Simulation summary

compound & symmetry & system & method & remark & total magnetic moment per cell [μB] & maximum spin magnetic moment on a single atom [μB] \\
\hline
LiTl2FeF6 & Fm-3m & neutral F self-interstitial, 30-atom host supercell & DFT-r2SCAN & doubtful: the cell isn't fully relaxed & 16 & 4.150 \\
LuBi3O6 & R-3 & substitutional Cd impurity at the Lu site (site 1 of 2), substituted fraction x = 1/4 & r²SCAN-L & - & 1 & 0.044 \\
trigonal silver fulminate (AgNCO) & R-3 & substitutional Sb impurity at the C site, substituted fraction x = 1/6 & DFT-PBEsol & doubtful & 0.500 & 0.119 \\
Cd2OS & I-42d & P substituting for S, 12.5% P & DFT-PBEsol & - & 1.001 & 0.231 \\